Computed values

- rhombohedral AuBiS2 [R-3m, No. 166], under biaxial strain of -0.75% in the (0001) plane: HSE06 average volume per atom 28.4 Å³/atom
- orthorhombic ZrTi2N [Cmmm, No. 65]: HSE06 average volume per atom 15.0 Å³/atom
- tetragonal CaIn2Se4 [I422, No. 97]: r²SCAN+D3(BJ) average volume per atom 27.2 Å³/atom
- hexagonal Ti4CdC2P [P-6m2, No. 187]: r²SCAN+SOC average volume per atom 13.8 Å³/atom
- LaHfTaO6 [P42nm]: PBEsol average volume per atom 13.7 Å³/atom
- trigonal InSiO3 [P-31m, No. 162]: MACE-MPA-0 (machine-learned potential) average volume per atom 14.1 Å³/atom
- rhombohedral LaIrCuZn [R3m, No. 160]: PBEsol average volume per atom 19.3 Å³/atom
- AgCuZnSiSe4 [I-4], -1% biaxial strain in the (100) plane: HSE06 average volume per atom 22.8 Å³/atom
- hexagonal ScTi2B6 [P6/mmm, No. 191]: LAK average volume per atom 9.1 Å³/atom
- tetragonal MgRhN [P4_2/mmc, No. 131]: r2SCAN average volume per atom 13.3 Å³/atom
- tetragonal V3W [P4/mmm, No. 123]: LDA average volume per atom 13.3 Å³/atom
- tetragonal Co2PtPdSi2 [P4mm, No. 99]: vdW-DF-cx average volume per atom 12.5 Å³/atom
- tetragonal CaSnS2 [P4/mmm, No. 123]: PBEsol average volume per atom 23.1 Å³/atom
- trigonal Ge2Si [P3m1, No. 156], under biaxial strain of -1.5% in the (0001) plane: r2SCAN average volume per atom 21.2 Å³/atom
- tetragonal Rb2MoCl4Br2 [I4/mmm, No. 139]: r2SCAN average volume per atom 30.2 Å³/atom
- Ba2CaBi2 [P-3m1]: HSE06 average volume per atom 43.2 Å³/atom
- orthorhombic Ba3Ca [Cmmm, No. 65]: PET-OMat-S (machine-learned potential) average volume per atom 58.0 Å³/atom
- rhombohedral Zr2CO [R-3m, No. 166]: MACE-MPA-0 (machine-learned potential) average volume per atom 12.7 Å³/atom
- cubic Cs2NaZnF6 [Fm-3m, No. 225]: HSE06 average volume per atom 17.0 Å³/atom
- orthorhombic Sr2Mg4Bi3Sb [Amm2, No. 38]: r2SCAN average volume per atom 30.7 Å³/atom
- tetragonal Sc2CoAg [P4/mmm, No. 123]: HSE06 average volume per atom 18.4 Å³/atom
- trigonal SrLaAg2Si2 [P-3m1, No. 164]: SevenNet-l3i5 (machine-learned potential) average volume per atom 24.5 Å³/atom
- Ba2TaO4 [I4/mmm], at 2 GPa: r2SCAN average volume per atom 15.8 Å³/atom
- rhombohedral MgHg2Zn4O7 [R3m, No. 160]: MACE-MPA-0 (machine-learned potential) average volume per atom 13.9 Å³/atom